Simulation summary

Task: estimate the transition-state theory on r2SCAN+rVV10 result for the reaction [C5H7N2]* + Ru(tmm)(CO)3 → [C5H7N2]Ru(tmm)(CO)2* + CO (Ru(tmm)(CO)3 = tricarbonyl(trimethylenemethane)ruthenium) at a full inhibitor layer of 1,3-dimethylimidazol-2-ylidene (bound by IMe → C5H7N2* + ½ H2; 3.4 per nm²), less one molecule per cell, on bare (100) face of TiN (supercell area 1.78 nm², p_gas = 10 Pa) (remark: not checked against measurements; from a constrained structure, not a true saddle; the final products' energy is unknown; with estimated vibrations).
Answer: log10 of the net rate per site in s⁻¹, ignoring competing reactions (150 °C) -38.3, log10 of the net rate per site in s⁻¹, ignoring competing reactions (250 °C) -31.4 and log10 of the net rate per site in s⁻¹, ignoring competing reactions (350 °C) -26.7

Q: What does transition-state theory on rev-vdW-DF2//r2SCAN+rVV10 give for the reaction O-H* + Co(iPr-amd)2 → O-Co(iPr-amd)* + HiPr-amd (Co(iPr-amd)2 = bis(N,N'-diisopropylacetamidinato)cobalt) on methylated amorphous SiO2 (a model of SiOCH), with 2.8 Si-CH3 and 1.4 OH per nm² (1.45 nm² cell, gas at 10 Pa) (remark: this method missed its lab check on sticking probabilities; one patch of a glass that a learned potential made; the slab may have a lower form)?
A: The log10 of the net rate per site in s⁻¹, ignoring competing reactions (150 °C) is 3.7, the log10 of the net rate per site in s⁻¹, ignoring competing reactions (250 °C) is 2.2, the log10 of the net rate per site in s⁻¹, ignoring competing reactions (350 °C) is 1.1 and the log10 of the net rate per site in s⁻¹, ignoring competing reactions (450 °C) is 0.4.

Task: estimate the transition-state theory on rev-vdW-DF2//r2SCAN+rVV10 result for the reaction [C2H6N]* + Ru(EtCp)2 → EtCp* + [C2H6N]Ru(EtCp) (Ru(EtCp)2 = bis(ethylcyclopentadienyl)ruthenium) at a full inhibitor layer of (dimethylamino)trimethylsilane (bound by SiMe3(NMe2) → SiC3H9* + C2H6N*; 0.8 per nm²) on bare a-HfO2 (supercell area 1.19 nm², p_gas = 10 Pa) (remark: not checked against measurements; an unconfirmed saddle; one patch of a glass that a learned potential made; the separated products may be too high; with estimated vibrations).
Answer: log10 of the net rate per site in s⁻¹, ignoring competing reactions (150 °C) -33.5, log10 of the net rate per site in s⁻¹, ignoring competing reactions (250 °C) -27.2 and log10 of the net rate per site in s⁻¹, ignoring competing reactions (350 °C) -22.9

Q: What does transition-state theory on rev-vdW-DF2//r2SCAN+rVV10 give for the reaction Mo(CO)6 → Mo(CO)5* + CO* at a full inhibitor layer of (dimethylamino)dimethyl(octyl)silane (bound by SiMe2(nOct)(NMe2) → SiC11H26N* + CH3*; 1.3 per nm²) on bare W(110) surface (supercell area 1.48 nm², p_gas = 10 Pa) (remark: not checked against measurements; from a constrained structure, not a true saddle; the inhibitors move aside, over an unknown barrier; the rate leaves out the wait in a deeper state, so may be far too fast; the top may be a constrained point on the way into the layer; with estimated vibrations)?
A: The log10 of the net rate per site in s⁻¹, ignoring competing reactions (150 °C) is -3.0, the log10 of the net rate per site in s⁻¹, ignoring competing reactions (250 °C) is -2.5 and the log10 of the net rate per site in s⁻¹, ignoring competing reactions (350 °C) is -2.2.